Computed values

BiF7Rb2 (C2/c, no. 15) by DFT (r2SCAN) => energy separation between the two highest valence bands 0.00 eV
CsTlSiTe2S (C2/m) by r²SCAN+rVV10 => energy separation between the two highest valence bands 0.00 eV
C10H11MnO3 (P21/m, no. 11) by r²SCAN+rVV10 => energy separation between the two highest valence bands 0.00 eV
BaP2Si (I-42d, no. 122) by r²SCAN+rVV10 => energy separation between the two highest valence bands 0.83 eV
Cl6Fr2LaNa (Fm-3m, no. 225) by r²SCAN+rVV10 => energy separation between the two highest valence bands 0.00 eV
C9H11ClFNPd (P-1, no. 2) by r²SCAN+rVV10 => energy separation between the two highest valence bands 0.01 eV
GaGe2Li5O8 (P21, no. 4) by DFT (r2SCAN) => energy separation between the two highest valence bands 0.00 eV
BaF8In2Ti (P2/m, no. 10) by r²SCAN+U => energy separation between the two highest valence bands 0.99 eV
BaPbP2O7 (Pnma) by DFT (r2SCAN) => energy separation between the two highest valence bands 0.00 eV
La2MgO4 (I4/mmm) by DFT (r2SCAN) => energy separation between the two highest valence bands 0.10 eV
C14H11Cl2N (P21) by r²SCAN+rVV10 => energy separation between the two highest valence bands 0.00 eV
BaLuCuSe2S (Cmcm) by DFT (r2SCAN) => energy separation between the two highest valence bands 0.06 eV
Ag3CsTb2Te5 (Cmcm, no. 63) by r²SCAN+rVV10 => energy separation between the two highest valence bands 0.08 eV
AuH3Na (P-1, no. 2) by r²SCAN+rVV10 => energy separation between the two highest valence bands 0.36 eV
Bi2CsK3Zn (P63/mmc, no. 194) by r²SCAN+rVV10 => energy separation between the two highest valence bands 0.00 eV
C16H13BrN2O4S (P-1, no. 2) by r²SCAN+rVV10 => energy separation between the two highest valence bands 0.09 eV